Relaxed structures from a DFT study of Mg on Si's site next to a vacancy of C in SiC (P63mc); 4H polytype

They can include metastable forms, forms that only their symmetry keeps from distorting, and reference structures, such as a clean host or a free molecule. Many lattices were held, and may come from another functional. Learned potentials proposed many of the starting structures, and made any amorphous part.

A supercell with the defect (47 C, 1 Mg and 47 Si atoms), relaxed in r2SCAN:
95
Lattice="9.2337 5.3311 0 -9.2337 5.3311 0 0 5.3311 10.0772" pbc="T T T"
Si -0.001 0.007 0.005
Si 1.466 2.612 0.025
Si -1.547 2.667 0.001
Si -6.155 5.307 0.005
Si -3.078 5.338 0.005
Si -4.546 7.948 0.02
C -1.538 2.668 1.89
C 1.549 2.673 1.883
C -6.155 5.326 1.891
C -3.084 5.331 1.893
C -0.003 5.332 1.891
C 6.159 5.332 1.889
C -4.625 8.004 1.882
C -1.54 7.999 1.886
C 1.54 7.991 1.887
C 4.616 7.991 1.888
C 0.006 10.663 1.893
C 3.078 5.308 2.028
Si -0.007 1.773 2.52
Si -4.618 4.429 2.519
Si -1.534 4.445 2.519
Si 1.552 4.464 2.535
Si 4.605 4.464 2.535
Si -6.155 7.097 2.525
Si -3.068 7.104 2.519
Si 0.006 7.106 2.516
Si 3.079 7.076 2.514
Si 6.151 7.105 2.518
Si -1.542 9.777 2.518
Si 1.542 9.761 2.518
C -1.538 4.441 4.409
C 1.523 4.433 4.43
C -6.155 7.109 4.419
C -3.077 7.107 4.41
C 0.002 7.107 4.418
C 3.079 7.118 4.427
C 6.158 7.107 4.421
C -4.598 9.764 4.43
C -1.537 9.771 4.409
C 1.541 9.774 4.418
C 4.617 9.774 4.419
C 0.002 12.439 4.409
Si -3.072 5.33 5.032
Si -0.002 5.327 5.042
Si 3.079 5.326 5.021
Si -7.699 8.002 5.044
Si -4.611 8.001 5.043
Si -1.538 7.999 5.037
Si 1.543 7.998 5.025
Si 4.614 7.997 5.027
Si 7.697 7.999 5.037
Si -3.074 10.658 5.043
Si -0.004 10.661 5.032
Si 3.079 10.66 5.042
C 0 5.336 6.928
C -4.616 8 6.916
C -1.541 7.998 6.928
C 1.533 7.993 6.941
C 4.626 7.992 6.941
C -6.155 10.659 6.921
C -3.077 10.665 6.929
C -0.011 10.659 6.909
C 6.168 10.66 6.908
C -1.534 13.329 6.926
C 1.539 13.331 6.917
C 3.078 10.669 6.967
Si 1.541 6.206 7.548
Si 3.08 8.874 7.463
Si 6.167 8.899 7.547
Si -4.619 11.536 7.549
Si -1.537 6.223 7.562
Si -6.155 8.878 7.555
Si -3.082 8.888 7.561
Si -0.011 8.898 7.55
Si -1.542 11.554 7.562
Si 1.5 11.57 7.578
Si 4.654 11.569 7.577
Si 0.005 14.222 7.56
C 1.559 6.219 9.445
C -6.154 8.88 9.449
C 0.015 8.904 9.449
C 6.146 8.906 9.44
C -4.637 11.551 9.446
C 1.389 11.62 9.39
C 4.765 11.618 9.389
C -1.507 6.231 9.457
C -3.07 8.912 9.455
C -1.572 11.56 9.456
C -0.005 14.25 9.454
Mg 3.076 10.573 10.009
Si -0.007 10.7 10.071
Si 6.163 10.699 10.068
Si -1.533 13.331 10.075
Si 1.528 13.308 10.062
Si 4.628 13.307 10.063

A supercell with the defect (47 C, 1 Mg and 47 Si atoms), relaxed in HSE06:
95
Lattice="9.2337 5.3311 0 -9.2337 5.3311 0 0 5.3311 10.0772" pbc="T T T"
Si 0 0.007 0.004
Si 1.465 2.61 0.025
Si -1.547 2.668 0
Si -6.154 5.307 0.005
Si -3.079 5.338 0.004
Si -4.546 7.946 0.019
C -1.537 2.668 1.89
C 1.55 2.673 1.882
C -6.155 5.326 1.892
C -3.084 5.331 1.893
C -0.003 5.332 1.891
C 6.159 5.332 1.89
C -4.626 8.005 1.881
C -1.54 7.999 1.886
C 1.54 7.992 1.888
C 4.616 7.992 1.888
C 0.007 10.664 1.893
C 3.078 5.31 2.035
Si -0.006 1.774 2.519
Si -4.618 4.43 2.52
Si -1.534 4.446 2.518
Si 1.551 4.463 2.537
Si 4.606 4.463 2.536
Si -6.155 7.098 2.525
Si -3.069 7.105 2.518
Si 0.005 7.107 2.517
Si 3.079 7.078 2.516
Si 6.151 7.106 2.518
Si -1.542 9.777 2.517
Si 1.542 9.761 2.519
C -1.538 4.44 4.409
C 1.522 4.432 4.431
C -6.154 7.109 4.419
C -3.077 7.107 4.41
C 0.001 7.107 4.418
C 3.079 7.119 4.429
C 6.158 7.107 4.421
C -4.597 9.763 4.431
C -1.537 9.771 4.409
C 1.541 9.774 4.418
C 4.617 9.774 4.419
C 0.002 12.439 4.408
Si -3.071 5.33 5.03
Si -0.002 5.327 5.042
Si 3.079 5.325 5.018
Si -7.699 8.001 5.043
Si -4.611 8.001 5.043
Si -1.539 7.998 5.037
Si 1.542 7.998 5.026
Si 4.615 7.997 5.028
Si 7.697 7.999 5.036
Si -3.074 10.657 5.043
Si -0.004 10.661 5.031
Si 3.079 10.66 5.042
C -0.001 5.335 6.928
C -4.616 8 6.916
C -1.54 7.998 6.929
C 1.533 7.993 6.942
C 4.626 7.991 6.943
C -6.155 10.659 6.92
C -3.076 10.665 6.93
C -0.011 10.659 6.908
C 6.168 10.66 6.907
C -1.534 13.329 6.927
C 1.54 13.331 6.917
C 3.078 10.668 6.968
Si 1.541 6.205 7.547
Si 3.079 8.872 7.458
Si 6.168 8.899 7.548
Si -4.619 11.535 7.548
Si -1.537 6.223 7.562
Si -6.155 8.877 7.554
Si -3.082 8.888 7.561
Si -0.011 8.898 7.55
Si -1.542 11.553 7.562
Si 1.5 11.57 7.577
Si 4.654 11.569 7.576
Si 0.005 14.221 7.56
C 1.56 6.219 9.444
C -6.154 8.88 9.449
C 0.016 8.904 9.449
C 6.144 8.906 9.44
C -4.638 11.551 9.445
C 1.385 11.623 9.389
C 4.769 11.621 9.387
C -1.505 6.232 9.457
C -3.069 8.913 9.455
C -1.574 11.561 9.457
C -0.006 14.251 9.454
Mg 3.076 10.585 10.015
Si -0.009 10.701 10.071
Si 6.166 10.7 10.068
Si -1.534 13.332 10.074
Si 1.526 13.31 10.062
Si 4.63 13.309 10.062

A supercell with the defect (47 C, 1 Mg and 47 Si atoms), relaxed in PBEsol:
95
Lattice="9.2337 5.3311 0 -9.2337 5.3311 0 0 5.3311 10.0772" pbc="T T T"
Si 0.002 0.01 0.005
Si 1.475 2.618 0.021
Si -1.547 2.668 0.001
Si -6.155 5.307 0.005
Si -3.082 5.341 0.004
Si -4.556 7.955 0.014
C -1.538 2.668 1.89
C 1.55 2.674 1.882
C -6.155 5.327 1.892
C -3.085 5.331 1.893
C -0.004 5.332 1.891
C 6.16 5.332 1.89
C -4.626 8.005 1.881
C -1.539 7.999 1.886
C 1.541 7.992 1.888
C 4.615 7.992 1.889
C 0.008 10.663 1.893
C 3.078 5.308 2.029
Si -0.005 1.774 2.518
Si -4.618 4.43 2.521
Si -1.535 4.445 2.519
Si 1.549 4.462 2.536
Si 4.609 4.462 2.535
Si -6.155 7.098 2.526
Si -3.069 7.105 2.516
Si 0.005 7.107 2.517
Si 3.078 7.079 2.514
Si 6.151 7.106 2.519
Si -1.541 9.777 2.517
Si 1.542 9.761 2.519
C -1.538 4.441 4.409
C 1.522 4.432 4.429
C -6.154 7.109 4.419
C -3.077 7.108 4.409
C 0.002 7.107 4.419
C 3.08 7.118 4.427
C 6.158 7.107 4.422
C -4.597 9.763 4.429
C -1.537 9.771 4.408
C 1.542 9.774 4.418
C 4.617 9.774 4.419
C 0.003 12.439 4.407
Si -3.072 5.33 5.03
Si -0.003 5.327 5.042
Si 3.079 5.325 5.017
Si -7.699 8.001 5.043
Si -4.611 8 5.043
Si -1.539 7.998 5.037
Si 1.543 7.998 5.028
Si 4.613 7.998 5.03
Si 7.697 7.999 5.037
Si -3.073 10.657 5.043
Si -0.004 10.661 5.03
Si 3.079 10.659 5.044
C -0.002 5.335 6.928
C -4.617 7.999 6.916
C -1.542 7.997 6.929
C 1.533 7.993 6.944
C 4.627 7.991 6.944
C -6.155 10.658 6.918
C -3.075 10.664 6.93
C -0.01 10.659 6.908
C 6.167 10.66 6.907
C -1.533 13.328 6.926
C 1.54 13.331 6.917
C 3.078 10.669 6.966
Si 1.541 6.204 7.547
Si 3.08 8.873 7.475
Si 6.169 8.899 7.547
Si -4.619 11.535 7.548
Si -1.538 6.223 7.563
Si -6.155 8.877 7.554
Si -3.083 8.887 7.561
Si -0.012 8.898 7.551
Si -1.541 11.553 7.563
Si 1.502 11.568 7.575
Si 4.652 11.568 7.573
Si 0.006 14.221 7.56
C 1.561 6.221 9.443
C -6.154 8.88 9.45
C 0.014 8.904 9.45
C 6.148 8.907 9.439
C -4.64 11.553 9.444
C 1.39 11.617 9.391
C 4.763 11.615 9.389
C -1.506 6.232 9.457
C -3.071 8.912 9.455
C -1.573 11.56 9.456
C -0.003 14.25 9.454
Mg 3.076 10.559 10.007
Si -0.011 10.698 10.073
Si 6.167 10.697 10.069
Si -1.533 13.332 10.074
Si 1.529 13.309 10.063
Si 4.627 13.308 10.065

A supercell with the defect (47 C, 1 Mg and 47 Si atoms), relaxed in RPBE:
95
Lattice="9.2337 5.3311 0 -9.2337 5.3311 0 0 5.3311 10.0772" pbc="T T T"
Si 0.002 0.01 0.005
Si 1.482 2.62 0.017
Si -1.546 2.668 0.001
Si -6.155 5.306 0.005
Si -3.082 5.342 0.004
Si -4.565 7.958 0.01
C -1.538 2.668 1.89
C 1.552 2.675 1.881
C -6.155 5.326 1.892
C -3.085 5.332 1.893
C -0.004 5.332 1.891
C 6.159 5.332 1.89
C -4.628 8.006 1.878
C -1.539 7.999 1.886
C 1.54 7.992 1.888
C 4.615 7.992 1.889
C 0.008 10.664 1.893
C 3.078 5.308 2.025
Si -0.005 1.775 2.517
Si -4.619 4.43 2.521
Si -1.535 4.446 2.519
Si 1.55 4.462 2.534
Si 4.607 4.463 2.534
Si -6.155 7.098 2.526
Si -3.071 7.106 2.515
Si 0.005 7.107 2.517
Si 3.078 7.078 2.513
Si 6.151 7.106 2.519
Si -1.541 9.777 2.517
Si 1.543 9.761 2.52
C -1.538 4.441 4.409
C 1.522 4.432 4.428
C -6.155 7.108 4.42
C -3.078 7.108 4.407
C 0.002 7.107 4.419
C 3.08 7.118 4.426
C 6.157 7.108 4.422
C -4.597 9.763 4.429
C -1.537 9.771 4.408
C 1.542 9.774 4.419
C 4.617 9.774 4.42
C 0.003 12.439 4.406
Si -3.072 5.331 5.03
Si -0.002 5.327 5.041
Si 3.079 5.325 5.016
Si -7.699 8.001 5.043
Si -4.611 8 5.043
Si -1.539 7.999 5.036
Si 1.544 7.998 5.029
Si 4.613 7.998 5.03
Si 7.697 7.999 5.036
Si -3.074 10.658 5.043
Si -0.004 10.661 5.03
Si 3.079 10.657 5.046
C -0.001 5.335 6.928
C -4.617 7.998 6.916
C -1.541 7.997 6.929
C 1.534 7.993 6.946
C 4.626 7.991 6.945
C -6.155 10.657 6.918
C -3.076 10.664 6.93
C -0.01 10.659 6.908
C 6.167 10.661 6.906
C -1.533 13.328 6.926
C 1.54 13.33 6.917
C 3.078 10.667 6.971
Si 1.541 6.204 7.547
Si 3.081 8.871 7.483
Si 6.169 8.9 7.547
Si -4.619 11.534 7.548
Si -1.538 6.223 7.563
Si -6.155 8.877 7.555
Si -3.083 8.887 7.561
Si -0.011 8.898 7.551
Si -1.541 11.553 7.562
Si 1.502 11.568 7.577
Si 4.652 11.567 7.576
Si 0.006 14.22 7.56
C 1.563 6.221 9.443
C -6.154 8.879 9.45
C 0.017 8.905 9.449
C 6.144 8.908 9.439
C -4.641 11.554 9.444
C 1.394 11.615 9.393
C 4.759 11.613 9.392
C -1.506 6.232 9.457
C -3.071 8.912 9.455
C -1.573 11.561 9.456
C -0.003 14.25 9.454
Mg 3.076 10.541 10.001
Si -0.009 10.699 10.073
Si 6.165 10.698 10.069
Si -1.535 13.332 10.074
Si 1.53 13.307 10.063
Si 4.627 13.306 10.065
